formula, space group, theory, remark, ΔH_mix relative to BeZnS2 (Cm) and BeZnTe2 (Cm) [meV atom⁻¹]
BeZnTeS, Cm, B1WC, doubtful: it includes the strain energy of another functional's geometry, 60.18